Simulation summary

Q: What does r2SCAN on HSE06 geometries give for an Al vacancy defect (Vac$_\text{Al}$) in corundum (Al$_{2}$O$_{3}$) (charge -2, spin 1/2, about C1 symmetry, nucleus: Al with 6 O at 1.86 to 1.94 Å, 1.89 Å from the atom with the most spin)?
A: The ²⁷Al C$_{Q}$ is -3.18 MHz and the spin density integrated over the atom's Voronoi cell is -0.005 electrons.